Calculated properties

According to GGA-PBEsol, Pt$_2$Co$_5$Rh$_3$Ni$_6$ [C2] has a formation enthalpy of 0.0 eV atom⁻¹.
According to GGA-PBEsol, the (11-20) surface of CrWN2 [R3m] (7.1 Å film) (remark: not the ground state; doubtful) has a surface energy per unit area of 2.1 J/m².
At the GGA-PBEsol level, Hf substituting for In in PdIn [Pm-3m] (1 in 16) shows a density of states within about 0.4 eV of the Fermi energy of 0.385 states/eV per atom.
At the GGA-PBEsol level, Mo substituting for Pt in half-Heusler TiPtGe [F-43m] (1 in 8) (remark: doubtful: the moment doesn't fit the electron count, so bands are partly filled on this k-mesh) shows a net spin magnetisation per cell of 2.754 Bohr magnetons and a maximum atom-resolved spin moment of 0.432 Bohr magnetons.
According to M11, a neutral Pb interstitial in MgPb2S2Se [I4/mmm] (30-atom cell) (remark: doubtful) has a calculated widest band gap in the vicinity of the Fermi level of 4.653 eV.
At the r²SCAN level, Mg$_5$La$_2$Y [I4/mmm] shows a lattice constant a of 5.224 Å, a unit-cell edge length c of 16.42 Å, a ρ$_{calc}$ of 3.617 g cm⁻³, an average nearest-neighbor distance ⟨d$_{NN}$⟩ of 3.226 Å and a shortest interatomic distance d$_{min}$ of 3.186 Å.
According to PET-MAD-S 1.6+D3(BJ) (machine-learned potential), InSbS$_2$Se [P2$_1$/m] has a V/N of 26 Å³ per atom.
According to r²SCAN, a neutral N vacancy (next to 2 Mg, 3 Sc and 1 Ta) in MgSc2TaN4 [P2/m] (32-atom cell) has a density of states within about 0.4 eV of the Fermi energy of 0.186 states/eV per atom.
At the r²SCAN level, substitutional antimony on the molybdenum site (SbMo) (site 2 of 3) in TaMo$_3$Se$_6$Te$_2$ [P3m1] (1 of 9 replaced) shows a density of states within about 0.4 eV of the Fermi energy of 0.269 states/eV per atom, a degree of spin polarisation around E$_F$ of -2.56 % and a maximum atom-resolved spin moment of 0.359 Bohr magnetons.
At the HSE12s level, the (101) Ba$_2$LaRh surface [P4/nmm] (film 12.0 angstroms in thickness) (remark: doubtful: it includes the strain energy of another functional's geometry) shows a surface energy per unit area of 0.5 J/m².
At the HISS level, CaNi$_2$Ga$_2$ [P4/nmm] shows a density of states within about 0.2 eV of the Fermi energy of 0.414 states/eV per atom.
According to HSE, the (010) ordered MoP$_{1.5}$As$_{0.5}$ surface [Cm] (film 7.9 angstroms in thickness) has a density of states within about 0.2 eV of the Fermi energy of 0.465 states/eV per atom.
According to LDA, substitutional tin on the magnesium site (SnMg) (site 1 of 2) in Mg$_3$Sc$_4$Se$_8$ [C2/m] (1 of 6 replaced) has a density of states within about 0.4 eV of the Fermi energy of 0.342 states/eV per atom.
At the LC-ωPBE level, substitutional gold on the manganese site (AuMn) in Sc$_2$MnS$_4$ [C2/m] (1 of 4 replaced) shows a net spin magnetisation per cell of 4 Bohr magnetons and a maximum atom-resolved spin moment of 4.552 Bohr magnetons.
At the rMS-RPBEl level, substitutional platinum on the nickel site (PtNi) in YNi$_4$Zn$_8$ [C2/m] (1 of 8 replaced) shows a density of states within about 0.4 eV of the Fermi energy of 0.488 states/eV per atom.
According to HSE, substitutional sulfur on the iodine site (SI) in Na$_2$TcI$_6$ [R-3] (1 of 24 replaced) (remark: doubtful: the cells may be in different spin or electronic states, so their differences needn't come from the stated change) has a density of states within about 0.4 eV of the Fermi energy of 0.366 states/eV per atom.
At the optB88-vdW level, SrMg$_2$Rh$_2$ [P4/mbm] shows a density of states within about 0.2 eV of the Fermi energy of 0.329 states/eV per atom.
According to HSE12s, substitutional nitrogen on the oxygen site ($\mathrm{N_{O}}$) (site 2 of 2) in inverse trirutile WV$_2$O$_6$ (8.33% N-doped) has a net spin magnetisation per cell of 7 Bohr magnetons and a maximum atom-resolved spin moment of 1.657 Bohr magnetons.
According to B1WC, Ba$_3$OS$_2$ [P-3m1] has a calculated widest band gap in the vicinity of the Fermi level of 3.055 eV and a calculated HOMO-LUMO gap of 3.055 eV.
According to rVV10, substitutional lead on the tin site (PbSn) in TaSn$_2$S$_4$Se$_2$ [P-3m1] (1 of 8 replaced) has a substitution energy E$_{sub}$ of 1.2 eV.
At the r²SCAN level, substitutional platinum on the cobalt site (PtCo) in RuCoCu$_2$ [P4/mmm] (1 of 9 replaced) (remark: doubtful) shows a substitution energy E$_{sub}$ of -0.6 eV.
According to HSE, a slab cut parallel to the (0001) plane of YbAl$_2$Ge$_2$ (with a thickness of about 14 Å) (remark: doubtful) has a density of states within about 0.2 eV of the Fermi energy of 0.073 states/eV per atom.
At the GGA-PBEsol level, the (10-10) V$_2$W surface [P-3m1] (film 14.7 angstroms in thickness) shows a work function φ of 4.0 eV.
At the HSE level, a neutral palladium-on-copper antisite defect (PdCu) in PdCuSn$_4$ [Fmmm] (vs. pure elements, 24 atoms/cell) (remark: doubtful: it includes the strain energy of another functional's geometry) shows a defect formation energy of -1.4 eV.